A surface Hf atom (bonded to 5 O, and to O and F of the adsorbate; 1.2 Å below the adsorbate-free surface's top heavy atom) beside reacted hexafluoroacetylacetone (enol) (split into C5HF6O2 (on Hf and O) and H (on O)) on bare, unpassivated (001) surface of the monoclinic polymorph of HfO₂ (adsorbate coverage of 0.95 per nm²) was studied in r2SCAN on r2SCAN+rVV10 geometries (remark: the surface is metastable, as it has a lower form; other products may be lower), where its Bader charge on Hf in the ground state equals 2.64 e and its Bader charge of Hf with the core hole (hole charge included) equals 2.79 e.